amorphous InGaZnO4 quenched at 3 K/ps, O atom (bonded to 2 In, 1 Ga and 1 Zn; 3.62 Å from the defect) at an O vacancy holding one H (charge +1; as H on metal; the missing O was bonded to 3 In; nearest metals In at 2.1 Å, In at 2.1 Å, In at 2.2 Å, Zn at 2.9 Å and Ga at 3.4 Å) by r²SCAN (remark: such values missed their lab check; a learned potential made the glass) → quadrupole coupling C_Q of ¹⁷O -2.31 MHz, field-gradient asymmetry η 0.52
non-crystalline In–Ga–Zn oxide with [In]:[Ga]:[Zn] = 1:3:2, O atom (bonded to 1 In, 1 Ga and 1 Zn; 2.91 Å from the defect) at interstitial H (charge -1; as H on metal; nearest metals Zn at 1.7 Å, Zn at 2.1 Å, Ga at 2.5 Å, In at 3.2 Å and Zn at 3.4 Å) by LAK on r²SCAN geometries (remark: such values missed their lab check; a learned potential made the glass; usually not the lowest form at this charge) → quadrupole coupling C_Q of ¹⁷O 5.19 MHz